DFT results

DFT-PBEsol gives Zr2NbCN2 [P3m1] a C33 of 465.4 GPa, a C44 of 207.3 GPa, a Drude ħω_p (rms average over x, y and z) of 6.498 eV, a ħω_p,ab of 6.602 eV, a c-axis unscreened plasma energy of 6.287 eV and an orientationally averaged ρλ figure of merit of 9.358 10⁻¹⁶ Ω m².
DFT-PBEsol gives Pb3SnO8 [Immm] a Γ-point frequency of the computational cell's topmost phonon branch of 647.1 cm⁻¹.
DFT-PBEsol gives fluorite-type Sn2Pt [Fm-3m] a bulk resistivity at room temperature of 12 μΩ-cm.
DFT-PBE gives MoW2 [P-3m1] (on the lattice of TiW2) a near-Fermi-level density of states (DOS, window half-width ≈ 0.2 eV) of 0.505 states/eV per atom and a mean magnitude of the group velocity on the Fermi surface of 7.611 10⁵ m/s.